| crystal | space group | method | mean atomic volume [Å³ per atom] |
|---|---|---|---|
| TiSnS₄ | Imma, #74 | PET-OMAD-S (machine-learned potential) | 21.1 |